| formula | case | method | Sn-Ge bond length of the newly formed bond in the product [Å] | Cl-Ge bond length of the newly formed bond in the product [Å] |
|---|---|---|---|---|
| otherwise H-saturated Ge(001)(2×1) | reaction SnCl4(g) → SnCl3* + Cl* (dissociative adsorption) at the two atoms of one dimer (bare Ge and bare Ge), 2.56 nm² simulation cell | r²SCAN+rVV10 | 2.62 | 2.18 |